| formula | symmetry | case | method | result |
|---|---|---|---|---|
| La$_4$Fe$_2$AlGaC$_2$ | #139 | - | PBEsol | net magnetization 0.06 μB per atom |
| BaRh2Sb | R-3m | - | PBEsol | D(E) averaged from about 0.2 eV below to about 0.2 eV above E$_F$ 0.421 states/eV per atom; average Fermi velocity 4.247 10⁵ m/s; shear modulus (VRH average) 26.25 GPa; Young's modulus E in the Hill approximation 69.95 GPa; second-order elastic constant C$_{11}$ 156.2 GPa; second-order elastic constant C$_{12}$ 68.42 GPa |
| Hf$_4$VC$_5$ | #166 | neutral C vacancy (site 2 of 3), 30-atom cell, from the pure elements | r²SCAN | defect formation enthalpy ΔH$_f$ -0.11 eV |
| Sb$_2$Se$_2$Te | #160 | substitutional Cl on the Se site (6-fold site), 1 in 14 | r2SCAN+D3(BJ)-ATM | ΔE$_{sub}$ -0.20 eV |